HSE06 predicts that BaCaZnSe₃ [No. 1] (P1 order with 61% unlike pairs) (remark: doubtful: it includes the strain energy of another functional's geometry) has an energy relative to the Cmcm order of 39.37 meV/atom.